First-principles data

Sn2NiLa(010) surface [Cmcm, No. 63], Sn termination above La | r²SCAN | surface energy: 1.1 J/m2